Computed values

compound & space group & case & method & result \\
\hline
Ge5Si & No. 55 & - & r²SCAN & density 4.72 g cm⁻³; decomposition energy (negative if stable) 40 meV per atom; cohesion energy 3.97 eV atom⁻¹ \\
RhIrO4 & No. 65 & - & r²SCAN & mean atomic volume 10.5 Å³ per atom \\
Sc2SbTe & No. 51 & - & r²SCAN+rVV10 & shear modulus of elasticity 44 GPa; Young's modulus of elasticity 110 GPa \\
tellurium disulfide (TeS2) & No. 166 & (0001) surface plane & r²SCAN+D4 & surface energy per unit area 0.13 J/m2 \\
Mn2Be6SnAs6 & No. 162 & - & r²SCAN & density 4.90 g cm⁻³; decomposition energy (negative if stable) 104 meV per atom; cohesion energy 3.47 eV atom⁻¹ \\
MgZn2O3 & Cmc21 & temperature: 300 & HSE06 & largest eigenvalue of the κ_l tensor at 300 K (HSE06 + BTE) 33.03 W m⁻¹ K⁻¹; average lattice thermal conductivity without isotope scattering at 300 K from the Boltzmann transport equation using HSE06 31.38 W m⁻¹ K⁻¹; relative contribution of four-phonon processes to the scattering of heat-carrying modes at 300 K, from the Boltzmann transport equation with HSE06 5.6 %; mean free path above which phonons carry half of the heat at 300 K (Boltzmann transport, HSE06) 171.1 nm; κ_L along a at 300 K (HSE06, BTE) 27.46 W m⁻¹ K⁻¹; HSE06 phonon thermal conductivity in the b direction at 300 K from Boltzmann transport theory 28.29 W m⁻¹ K⁻¹ \\
Nb2N3 & No. 62 & - & r²SCAN & density 7.57 g cm⁻³; decomposition energy (negative if stable) 12 meV per atom; cohesion energy 6.56 eV atom⁻¹; DOS at E_F 0.24 per eV per atom \\
Li7I8 & No. 12 & - & r²SCAN+D4 & static dielectric constant κ 17.3 \\
KSrBiTeO6 & No. 4 & - & r²SCAN & density 6.31 g cm⁻³; decomposition energy (negative if stable) -18 meV per atom; cohesion energy 4.25 eV atom⁻¹ \\
NiGa12O19 & P1 & - & r²SCAN & ΔH_f -2.01 eV atom⁻¹ \\
CsKPdC2 & P41212 & - & GGA-PBEsol & mean atomic volume 25.9 Å³ per atom \\
CrTiN2 & No. 166 & double counting: following, bands: r2scan, kelvin: 600, wavelength: 5000 & r²SCAN+DMFT at 600 K with no U on the anions, paramagnetic, from the conductivity under 0.5 eV & plasma energy from the DMFT conductivity integrated up to 0.5 eV 3.28 eV \\